DFT results

Calculations on Ge₃Si₂C in Imm2 with r2SCAN+D3(BJ) yield an average DOS within approximately ±0.2 eV of the Fermi level of 0.059 states/eV per atom.

With PBE, we obtain for the (111) surface of AuCu3-type YIn3 in Pm-3m (8.1 Å film) (remark: doubtful) an average DOS within approximately ±0.2 eV of the Fermi level of 0.654 states/eV per atom.

With r2SCAN+rVV10, we obtain for 3R-NbS2 in R3m an average DOS within approximately ±0.2 eV of the Fermi level of 0.831 states/eV per atom and an average Fermi velocity of 2.517 10⁵ m/s.

Calculations on the CoPdO₂ delafossite (112̄0) surface (4.3 Å film) with PBE yield an average DOS within approximately ±0.2 eV of the Fermi level of 0.894 states/eV per atom.

With PBE, we obtain for the (001) surface of C54 TiSi2 in Fddd (4.3 Å film) an average DOS within approximately ±0.2 eV of the Fermi level of 0.791 states/eV per atom.

Calculations on white tin (Sn) with revPBE yield an average DOS within approximately ±0.2 eV of the Fermi level of 0.498 states/eV per atom and an average Fermi velocity of 12.41 10⁵ m/s.

Calculations on the (010) surface of NaCd in Pmmn (13.1 Å film) with LDA (remark: doubtful) yield an average DOS within approximately ±0.2 eV of the Fermi level of 0.232 states/eV per atom.

Calculations on a thin (112̄0)-oriented layer of ScB₂ (about 11 Å thick, with Zr for the outermost Sc) with LDA yield an average DOS within approximately ±0.2 eV of the Fermi level of 0.418 states/eV per atom.

Calculations on the PtCoSi₂ (100) surface in Pmn2₁ (5.1 Å film) with PBEsol yield an average DOS within approximately ±0.2 eV of the Fermi level of 0.507 states/eV per atom.

With r2SCAN+SOC, we obtain for the Mo₂Ta (100) surface in Fmmm (6.3 Å film) an average DOS within approximately ±0.2 eV of the Fermi level of 1.184 states/eV per atom.

With r²SCAN, we obtain for a 2D sheet of SnVS₃Se in P2₁/m (2 layers) an average DOS within approximately ±0.2 eV of the Fermi level of 0.434 states/eV per atom, a spin polarisation near the Fermi level of 62.34 % and a maximum local spin moment of 1.232 μB.

Calculations on the VMnP₂ (010) surface in Pmn2₁ (10.6 Å film) with PBE (remark: doubtful) yield an average DOS within approximately ±0.2 eV of the Fermi level of 0.832 states/eV per atom.

Calculations on HfZrSi2 in Pmc21 with PBE yield an average DOS within approximately ±0.2 eV of the Fermi level of 0.242 states/eV per atom.

Calculations on the Co₂MoTa₃ (110) surface in Fmm2 (4.2 Å film) with r²SCAN yield an average DOS within approximately ±0.2 eV of the Fermi level of 1.080 states/eV per atom.

Calculations on the Al₄TiLa (112̄0) surface in P6/mmm (4.5 Å film) with r²SCAN (remark: doubtful) yield an average DOS within approximately ±0.2 eV of the Fermi level of 0.675 states/eV per atom.

With r²SCAN, we obtain for the (100) surface of LaAgSb2 in P4/nmm (6.6 Å film) an average DOS within approximately ±0.2 eV of the Fermi level of 0.515 states/eV per atom.

With PBE, we obtain for VTaP₂ in Imm2 (remark: doubtful) an average DOS within approximately ±0.2 eV of the Fermi level of 0.225 states/eV per atom.

Calculations on Si₅C in I4̄m2 with PBEsol+D3(BJ) yield an average DOS within approximately ±0.2 eV of the Fermi level of 0.057 states/eV per atom.

Calculations on the Al₃Cu₂ (101̄0) surface in P3̄m1 (3.6 Å film) with LDA yield an average DOS within approximately ±0.2 eV of the Fermi level of 0.564 states/eV per atom.

With LDA, we obtain for TiSTe in P3m1 an average DOS within approximately ±0.2 eV of the Fermi level of 0.448 states/eV per atom and an average Fermi velocity of 3.191 10⁵ m/s.

With PBE, we obtain for Cu₂NiCo₃ in C2/m an average DOS within approximately ±0.2 eV of the Fermi level of 1.320 states/eV per atom, a spin polarisation near the Fermi level of -75.28 % and a maximum local spin moment of 1.746 μB.

Calculations on a thin (010)-oriented layer of MnCrAs₂ (about 12 Å thick (on the ordered crystal's own axes)) with PBE yield an average DOS within approximately ±0.2 eV of the Fermi level of 0.681 states/eV per atom, a spin polarisation near the Fermi level of -6.27 % and a maximum local spin moment of 2.585 μB.

Calculations on a 2D sheet of TaZrS₄ in P2/m (1 layer) with LDA yield an average DOS within approximately ±0.2 eV of the Fermi level of 0.355 states/eV per atom.

With PBE, we obtain for a thin (010)-oriented layer of RhSi (about 9 Å thick) an average DOS within approximately ±0.2 eV of the Fermi level of 0.312 states/eV per atom.